First-principles data

With r2SCAN+rVV10, we obtain for Re2Hg5O10 (space group #14) a formation energy of -1.1 eV per atom.
Calculations on SnY2Te(10-14) surface (space group #166) with r2SCAN meta-GGA yield a surface energy γ of 0.6 J m⁻².
Calculations on GaCuTeSe (space group #24) (temperature: 300) with Boltzmann equation in r2SCAN yield a r2SCAN BTE lattice thermal conductivity at 300 K, averaged over x, y and z of 6.62 W/mK, a lowest directional κL at 300 K (r2SCAN, phonon BTE) of 6.40 W/mK, a max/min LTC anisotropy at 300 K (DFT-r2SCAN + BTE) of 1.09 and a r2SCAN average phonon linewidth-to-frequency ratio at 300 K of 1.7 %.
Calculations on WVTa (space group #74) with r2SCAN meta-GGA yield an atomic volume of 16 Å3/atom.